## GaAs/AlAs on Al0.875Ga0.125As(001)
HSE06 + SOC results
CBO (second layer relative to the first layer): 0.115 eV
VBO (first layer relative to the second layer): 0.602 eV
computed band gap of the first layer: 1.27 eV
computed band gap of the second layer: 1.99 eV
lab value: the interface of AlAs with GaAs: valence band offset = 0.42 eV (GaAs's edge is the higher, (110) face, GaAs grown on AlAs, XPS); the interface of GaAs with AlAs: conduction band offset = 0.29 eV (AlAs's edge is the higher, 300 K)

## InGaSb (In content 43.75%)–In0.875Ga0.125As0.3125Sb0.6875 heterointerface grown on In0.25Al0.75Sb(001)
HSE06 + SOC results
remark: a layer has next to no gap
VBO (first layer relative to the second layer): 0.0691 eV
computed band gap of the first layer: 0.256 eV

## rhombohedral CuInO2 (01-12)/zircon-type HfSiO4 (100)
r2SCAN+rVV10 results
W_sep: 1.45 J/m²
minimum interfacial distance: 2.26 Å
interface dipole: -0.958 eV

## monoclinic ZrS3 (001)/tetragonal CuAlS2 (110)
r2SCAN+rVV10 results
W_sep: 0.339 J/m²
minimum interfacial distance: 2.34 Å
interface dipole: -0.860 eV

## tetragonal MgF2 (100)/rhombohedral ZnCO3 (10-14)
r2SCAN+rVV10 results
W_sep: 0.608 J/m²
minimum interfacial distance: 2.04 Å
interface dipole: 0.551 eV

## hexagonal MoP (0001)/rhombohedral Bi2Se3 (0001) interface
r2SCAN+rVV10 with HSE06 band edges results
remark: this method failed a lab check: a barrier's change between two metals on one substrate
barrier height ΦBp: -0.115 eV

## trigonal Nd2O2Se (01-11)/tetragonal K2PdCl4 (111)
r2SCAN+rVV10 with HSE06 band edges results
remark: 4f levels left out
VBO (film relative to the substrate): 2.22 eV
CBO (film relative to the substrate): 2.16 eV

## cubic Ca (111)/orthorhombic K2PtS2 (011)
r2SCAN+rVV10 results
remark: this method failed a lab check: work of separation
W_sep: 0.613 J/m²